DFT results

* amorphous Al$_2$O$_3$/amorphous InGaZnO$_4$ heterostructure, Al atom (bonded to 3 O at 1.75 to 1.77 Å and 1 N at 1.88 Å; bonded to the added N; 1.8 Å into the amorphous Al2O3 from the interface) at an O vacancy with 2 N in place of 2 O beside it (charge +3; spin moment 1 μB; 0.5 Å into the amorphous Al2O3 from the interface) in a stack: PBEsol ΔSCF on HSE06 geometries (remark: atoms' shifts narrowly missed their lab check; one small model of the interface; includes a wider rearrangement of the stack; an unsure alignment; atoms move off their sites; the frozen core made Al's shifts 12% off in test molecules) Al 2p initial-state shift with respect to the average binding energy in the interior of the amorphous Al$_2$O$_3$ without the defect 0.81 eV, core-hole relaxation contribution to the Al 2p chemical shift vs. the defect-free a-Al$_2$O$_3$ interior average -0.26 eV